DFT results

Calculations on a Ti vacancy neighboring substitutional F on the O site in anatase TiO2 (charge -3) with r2SCAN meta-GGA (remark: such values missed their lab check, which had only other elements) yield an initial-state Ti 2p core-level binding energy shift relative to the pristine crystal for an atom 2.2 Å from the defect center of -0.43 eV, an initial-state Ti 2p core-level binding energy shift relative to the pristine crystal for an atom 2.3 Å from the defect center of -0.45 eV, a mean Ti 2p BE shift vs. defect-free bulk in the initial-state approximation (2 atoms 3.9 Å from the defect centre, lower-valued of 2 groups at this distance) of -0.83 eV and an average initial-state Ti 2p core-level shift (CLS, binding-energy scale) from pristine bulk for 2 atoms in the shell 3.9 Å from the defect center, higher in value of the shell's 2 environments of -0.60 eV.